First-principles data

Q: What does DFT (r2SCAN) give for an O atom (neighbours Zn at 1.87 Å (which has 4 O), Zn at 1.99 Å (5 O), In at 2.02 Å (5 O); 3.66 Å from the defect) at an O vacancy holding one H (charge -1; as H on metal; the missing O was bonded to 1 Ga and 2 Zn; nearest metals Zn at 1.8 Å, Zn at 2.5 Å, Ga at 2.7 Å, Zn at 3.4 Å and Ga at 3.8 Å) in low-density a-InGaZnO₄ model with ρ = 5.53 g·cm⁻³ (remark: not checked against measurements; a learned potential made the glass; metals trap two of the electrons, and in HSE06 such forms are almost never as stable as charge +1; without the cell's charged background, about 0.2 eV higher per unit of positive charge; with the core hole its sign may differ)?
A: The initial-state O 1s core-level binding energy shift relative to the O average in the defect-free film is -0.91 eV and the initial-state O 1s core-level shift (CLS) from the same atom's binding energy in the pristine structure is -1.03 eV.

Task: estimate the DFT (r2SCAN) result for an O atom (neighbours In at 2.16 Å (which has 5 O), In at 2.16 Å (5 O), Ga at 2.17 Å (5 O), In at 2.24 Å (6 O)) in amorphous In-Ga-Zn oxide (In:Ga:Zn = 3:1:2) (defect-free, quenched sample 4) (remark: not checked against measurements; a learned potential made the glass).
Answer: initial-state O 1s core-level binding energy shift relative to the O average in the defect-free film -0.35 eV

Q: What does DFT (r2SCAN) give for an O atom (bonded to 3 Ga; 1.96 Å from the defect) at an O vacancy (charge +2; the missing O was bonded to 3 Ga; nearest metals Ga at 1.8 Å, Ga at 2.1 Å, Ga at 2.3 Å, In at 2.8 Å and Ga at 3.3 Å) in amorphous In-Ga-Zn oxide (In:Ga:Zn = 1:4:1) (remark: not checked against measurements; a learned potential made the glass; includes a lasting rearrangement of the glass; without the cell's charged background, about 0.2 eV higher per unit of positive charge; with the core hole its sign may differ)?
A: The initial-state O 1s core-level binding energy shift relative to the O average in the defect-free film is 0.27 eV and the initial-state O 1s core-level shift (CLS) from the same atom's binding energy in the pristine structure is 0.57 eV.

Task: estimate the DFT (r2SCAN) result for an O atom (bonded to 2 In and 1 Ga; 3.63 Å from the defect) at an O vacancy (charge 0; the missing O was bonded to 2 In and 2 Zn; nearest metals In at 1.7 Å, In at 2.2 Å, Zn at 2.2 Å, Zn at 2.6 Å and In at 3.4 Å) in amorphous In-Ga-Zn oxide (In:Ga:Zn = 4:2:3) (remark: not checked against measurements; a learned potential made the glass; with the core hole its sign may differ).
Answer: initial-state O 1s core-level binding energy shift relative to the O average in the defect-free film -0.31 eV and initial-state O 1s core-level shift (CLS) from the same atom's binding energy in the pristine structure 0.08 eV

Task: estimate the DFT (r2SCAN) result for an O atom (bonded to 3 In and 1 Ga; 3.33 Å from the defect) at an O vacancy holding one H (charge -1; as H on metal; the missing O was bonded to 2 In and 2 Zn; nearest metals Ga at 1.6 Å, In at 1.6 Å, Zn at 2.1 Å, Ga at 3.2 Å and Zn at 3.4 Å) in amorphous indium gallium zinc oxide with an atomic ratio of In:Ga:Zn = 3:1:1 (remark: not checked against measurements; a learned potential made the glass; it may ionize in a larger cell; metals trap two of the electrons, and in HSE06 such forms are almost never as stable as charge +1; without the cell's charged background, about 0.2 eV higher per unit of positive charge; with the core hole its sign may differ).
Answer: initial-state O 1s core-level binding energy shift relative to the O average in the defect-free film 0.11 eV and initial-state O 1s core-level shift (CLS) from the same atom's binding energy in the pristine structure -0.30 eV

Task: estimate the DFT (r2SCAN) result for an O atom (bonded to 3 In and 1 Ga; 3.23 Å from the defect) at an O vacancy (charge 0; the missing O was bonded to 3 In; nearest metals In at 1.8 Å, In at 1.8 Å, In at 3.0 Å, In at 3.2 Å and In at 3.5 Å) in amorphous In-Ga-Zn oxide (In:Ga:Zn = 10:1:1) (remark: not checked against measurements; a learned potential made the glass; with the core hole its sign may differ).
Answer: initial-state O 1s core-level binding energy shift relative to the O average in the defect-free film 0.04 eV and initial-state O 1s core-level shift (CLS) from the same atom's binding energy in the pristine structure -0.13 eV

Q: What does DFT (r2SCAN) give for an O atom (bonded to 2 In and 2 Zn; 3.66 Å from the defect) at an O vacancy (charge 0; the missing O was bonded to 3 In and 1 Zn; nearest metals In at 1.8 Å, Zn at 1.8 Å, In at 2.2 Å, In at 2.9 Å and Zn at 3.7 Å) in amorphous indium gallium zinc oxide with an atomic ratio of In:Ga:Zn = 1:1:2 (remark: not checked against measurements; a learned potential made the glass; with the core hole its sign may differ)?
A: The initial-state O 1s core-level binding energy shift relative to the O average in the defect-free film is 0.08 eV and the initial-state O 1s core-level shift (CLS) from the same atom's binding energy in the pristine structure is 0.09 eV.

Task: estimate the DFT (r2SCAN) result for an O atom (neighbours Zn at 1.94 Å (which has 3 O), In at 2.13 Å (4 O), In at 2.16 Å (5 O), In at 2.37 Å (5 O); 2.38 Å from the defect) at an O vacancy holding one H (charge +1; as H on metal; the missing O was bonded to 3 In and 1 Zn; nearest metals Zn at 1.8 Å, In at 2.2 Å, In at 2.4 Å, In at 2.6 Å and In at 3.2 Å) in amorphous indium gallium zinc oxide with an atomic ratio of In:Ga:Zn = 2:1:2 (remark: not checked against measurements; a learned potential made the glass; without the cell's charged background, about 0.2 eV higher per unit of positive charge; with the core hole its sign may differ).
Answer: initial-state O 1s core-level binding energy shift relative to the O average in the defect-free film 0.39 eV and initial-state O 1s core-level shift (CLS) from the same atom's binding energy in the pristine structure 0.44 eV

Task: estimate the DFT (r2SCAN) result for an O atom (bonded to 2 In and 1 Zn; to 2 In and 2 Zn without the defect; 2.91 Å from the defect) at an O vacancy (charge 0; the missing O was bonded to 2 In and 1 Ga; nearest metals Ga at 1.5 Å, In at 1.8 Å, Zn at 3.2 Å, In at 3.3 Å and Zn at 3.4 Å) in amorphous indium gallium zinc oxide with an atomic ratio of In:Ga:Zn = 5:1:6 (remark: not checked against measurements; a learned potential made the glass; includes a lasting rearrangement of the glass; with the core hole its sign may differ).
Answer: initial-state O 1s core-level binding energy shift relative to the O average in the defect-free film -0.12 eV and initial-state O 1s core-level shift (CLS) from the same atom's binding energy in the pristine structure -0.47 eV

Task: estimate the DFT (r2SCAN) result for an O atom (bonded to 3 Ga; 2.86 Å from the defect) at an O vacancy holding one H (charge +1; as H on metal; the missing O was bonded to 1 In and 3 Ga; nearest metals Ga at 2.0 Å, In at 2.3 Å, Ga at 2.4 Å, Ga at 2.9 Å and In at 3.6 Å) in indium gallium oxide (amorphous, 1 In per 5 Ga) (remark: not checked against measurements; a learned potential made the glass; without the cell's charged background, about 0.2 eV higher per unit of positive charge; with the core hole its sign may differ).
Answer: initial-state O 1s core-level binding energy shift relative to the O average in the defect-free film 0.42 eV and initial-state O 1s core-level shift (CLS) from the same atom's binding energy in the pristine structure 0.32 eV

Q: What does DFT (r2SCAN) give for an O atom (bonded to 3 Ga; to 4 Ga without the defect; 3.20 Å from the defect) at interstitial H (charge -1; as a hydroxyl; nearest metals Ga at 2.0 Å, Ga at 2.5 Å, Ga at 2.5 Å, Ga at 3.1 Å and Ga at 3.7 Å) in amorphous Ga2O3 (remark: not checked against measurements; a learned potential made the glass; metals trap two of the electrons, and in HSE06 such forms are almost never as stable as charge +1; without the cell's charged background, about 0.2 eV higher per unit of positive charge; with the core hole its sign may differ)?
A: The initial-state O 1s core-level binding energy shift relative to the O average in the defect-free film is 0.41 eV and the initial-state O 1s core-level shift (CLS) from the same atom's binding energy in the pristine structure is -0.28 eV.

Task: estimate the DFT (r2SCAN) result for an O atom (bonded to 1 In and 3 Zn; 3.33 Å from the defect) at an O vacancy (charge 0; the missing O was bonded to 1 In and 3 Zn; nearest metals Zn at 1.7 Å, Zn at 1.8 Å, In at 2.0 Å, Zn at 2.4 Å and In at 3.3 Å) in indium zinc oxide (amorphous, 1 In per 3 Zn) (remark: not checked against measurements; a learned potential made the glass; with the core hole its sign may differ).
Answer: initial-state O 1s core-level binding energy shift relative to the O average in the defect-free film -0.18 eV and initial-state O 1s core-level shift (CLS) from the same atom's binding energy in the pristine structure -0.04 eV

Task: estimate the DFT (r2SCAN) result for an O atom (bonded to 2 In and 2 Zn; 2.98 Å from the defect) at an O vacancy (charge +2; the missing O was bonded to 2 In and 1 Zn; nearest metals In at 2.0 Å, In at 2.1 Å, Zn at 2.8 Å, Zn at 3.3 Å and Zn at 3.5 Å) in amorphous In-Zn oxide (In:Zn = 1:1) (remark: not checked against measurements; a learned potential made the glass; without the cell's charged background, about 0.2 eV higher per unit of positive charge; with the core hole its sign may differ).
Answer: initial-state O 1s core-level binding energy shift relative to the O average in the defect-free film -0.23 eV and initial-state O 1s core-level shift (CLS) from the same atom's binding energy in the pristine structure 0.06 eV

Q: What does DFT (r2SCAN) give for an O atom (bonded to 1 Ga and 2 Zn; to 1 In, 1 Ga and 2 Zn without the defect; 2.67 Å from the defect) at an O vacancy (charge +2; the missing O was bonded to 1 In, 1 Ga and 1 Zn; nearest metals In at 2.2 Å, Zn at 2.3 Å, Ga at 2.8 Å, Zn at 3.1 Å and Zn at 3.4 Å) in amorphous In-Ga-Zn oxide (In:Ga:Zn = 1:1:4) (remark: not checked against measurements; a learned potential made the glass; without the cell's charged background, about 0.2 eV higher per unit of positive charge; with the core hole its sign may differ)?
A: The initial-state O 1s core-level binding energy shift relative to the O average in the defect-free film is 0.42 eV and the initial-state O 1s core-level shift (CLS) from the same atom's binding energy in the pristine structure is 0.21 eV.

Q: What does DFT (r2SCAN) give for an O atom (bonded to 2 In and 2 Ga; 2.59 Å from the defect) at interstitial H (charge -1; as a hydroxyl; nearest metals Ga at 2.3 Å, Ga at 2.6 Å, Ga at 2.7 Å, In at 2.8 Å and Ga at 3.1 Å) in indium gallium oxide (amorphous, 1 In per 2 Ga) (remark: not checked against measurements; a learned potential made the glass; metals trap two of the electrons, and in HSE06 such forms are almost never as stable as charge +1; includes a lasting rearrangement of the glass; without the cell's charged background, about 0.2 eV higher per unit of positive charge; with the core hole its sign may differ)?
A: The initial-state O 1s core-level binding energy shift relative to the O average in the defect-free film is -0.04 eV and the initial-state O 1s core-level shift (CLS) from the same atom's binding energy in the pristine structure is -0.27 eV.

Task: estimate the DFT (r2SCAN) result for an O atom (bonded to 2 Ga and 2 Zn; 2.52 Å from the defect) at an O vacancy holding one H (charge -1; as H on metal; the missing O was bonded to 1 Ga and 3 Zn; nearest metals Zn at 1.5 Å, Zn at 1.6 Å, Zn at 1.8 Å, Zn at 2.0 Å and Zn at 3.3 Å) in gallium zinc oxide (amorphous, 1 Ga per 2 Zn) (remark: not checked against measurements; a learned potential made the glass; metals trap two of the electrons, and in HSE06 such forms are almost never as stable as charge +1; without the cell's charged background, about 0.2 eV higher per unit of positive charge; with the core hole its sign may differ).
Answer: initial-state O 1s core-level binding energy shift relative to the O average in the defect-free film 0.03 eV and initial-state O 1s core-level shift (CLS) from the same atom's binding energy in the pristine structure 0.18 eV

Q: What does DFT (r2SCAN) give for an O atom (bonded to 1 In, 1 Ga and 1 Zn; 3.04 Å from the defect) at an O vacancy (charge +2; the missing O was bonded to 1 Ga and 3 Zn; nearest metals Zn at 2.2 Å, Zn at 2.4 Å, Ga at 2.7 Å, Zn at 2.9 Å and In at 3.5 Å) in amorphous indium gallium zinc oxide with an atomic ratio of In:Ga:Zn = 1:2:1 (remark: not checked against measurements; a learned potential made the glass; without the cell's charged background, about 0.2 eV higher per unit of positive charge; with the core hole its sign may differ)?
A: The initial-state O 1s core-level binding energy shift relative to the O average in the defect-free film is 0.02 eV and the initial-state O 1s core-level shift (CLS) from the same atom's binding energy in the pristine structure is -0.12 eV.

Task: estimate the DFT (r2SCAN) result for an O atom (bonded to 1 In and 3 Zn; 3.01 Å from the defect) at an O vacancy holding one H (charge +1; as H on metal; the missing O was bonded to 4 Zn; nearest metals Zn at 2.0 Å, Zn at 2.1 Å, Zn at 2.2 Å, Zn at 2.6 Å and Zn at 3.6 Å) in indium zinc oxide (amorphous, 1 In per 5 Zn) (remark: not checked against measurements; a learned potential made the glass; includes a lasting rearrangement of the glass; without the cell's charged background, about 0.2 eV higher per unit of positive charge; with the core hole its sign may differ).
Answer: initial-state O 1s core-level binding energy shift relative to the O average in the defect-free film 0.32 eV and initial-state O 1s core-level shift (CLS) from the same atom's binding energy in the pristine structure 0.02 eV

Q: What does DFT (r2SCAN) give for an O atom (bonded to 2 In and 1 Zn; 3.55 Å from the defect) at an O vacancy holding two H (charge 0; as two H on metals; the missing O was bonded to 1 In, 1 Ga and 2 Zn; nearest metals Ga at 1.9 Å, Zn at 2.1 Å, Zn at 2.1 Å, In at 2.4 Å and Zn at 3.3 Å) in amorphous indium gallium zinc oxide with an atomic ratio of In:Ga:Zn = 2:1:3 (remark: not checked against measurements; a learned potential made the glass; with the core hole its sign may differ)?
A: The initial-state O 1s core-level binding energy shift relative to the O average in the defect-free film is -0.68 eV and the initial-state O 1s core-level shift (CLS) from the same atom's binding energy in the pristine structure is -0.13 eV.

Task: estimate the DFT (r2SCAN) result for an O atom (of a hydroxyl; neighbours In at 2.24 Å (which has 6 O), In at 2.26 Å (6 O), In at 2.27 Å (6 O); H at 0.996 Å; 1.0 Å from the defect) at interstitial H (charge -1; as a hydroxyl; nearest metals In at 2.9 Å, In at 2.9 Å, In at 2.9 Å, In at 3.0 Å and In at 3.0 Å) in amorphous In2O3 (remark: not checked against measurements; a learned potential made the glass; it may ionize in a larger cell; metals trap two of the electrons, and in HSE06 such forms are almost never as stable as charge +1; includes a lasting rearrangement of the glass; without the cell's charged background, about 0.2 eV higher per unit of positive charge; with the core hole its sign may differ).
Answer: initial-state O 1s core-level binding energy shift relative to the O average in the defect-free film 1.14 eV and initial-state O 1s core-level shift (CLS) from the same atom's binding energy in the pristine structure 1.34 eV

Task: estimate the DFT (r2SCAN) result for an O atom (bonded to 2 In and 1 Ga; 2.58 Å from the defect) at an O vacancy holding two H (charge +2; as one H on metal and a hydroxyl; the missing O was bonded to 2 In and 2 Ga; nearest metals Ga at 2.0 Å, In at 2.2 Å, Ga at 2.2 Å, In at 2.7 Å and Ga at 3.4 Å) in indium gallium oxide (amorphous, 3 In per 1 Ga) (remark: not checked against measurements; a learned potential made the glass; without the cell's charged background, about 0.2 eV higher per unit of positive charge; with the core hole its sign may differ).
Answer: initial-state O 1s core-level binding energy shift relative to the O average in the defect-free film 0.30 eV and initial-state O 1s core-level shift (CLS) from the same atom's binding energy in the pristine structure 0.46 eV